* the reaction CH2NH* → CH2N* + H* on Si-terminated C49-TiSi2(021) (axes a < c < b): rev-vdW-DF2 (remark: this method missed its lab check) ETS − E(gas-phase reactant) -1.06 eV
* reaction Ru(acac)2(CO)2* → Ru(CH3C(O)CHC(CH2)O)(acac)(CO)2* + H* on Ru(10-15), acac: acetylacetonate: RPBE//rev-vdW-DF2 ETS − E(gas-phase reactant) 0.76 eV